Simulation summary

crystal, case, method, remark, result
reaction Si2H6* → 2 SiH3* on Rh(211) precovered with 1.7 hfac per nm², "1.78 nm² cell, hfac: hexafluoroacetylacetonate", RPBE//rev-vdW-DF2, "an adsorbed state may be short-lived; the layer has a lower arrangement that the search missed; the layer rearranges into a higher form than its reference, and a lower one may exist; the search may have missed a lower arrangement of the layer; the path may rise further; only an estimate, as no saddle converged", reverse activation barrier from the separately adsorbed products 4.73 eV
diamond-cubic Ge, "W_Ge, at the measured lattice, charge -1, spin 1/2, about D2d symmetry, nucleus: Ge with 4 Ge at 2.45 Å, 4.01 Å from the atom with the most spin, mean of 4 alike", DD-PBE0 on HSE06 geometries, the isotropic part lacks core polarization, isotropic ⁷³Ge hyperfine constant -19.6 MHz; anisotropic ⁷³Ge hyperfine coupling constant b (A∥ = a + 2b) -0.95 MHz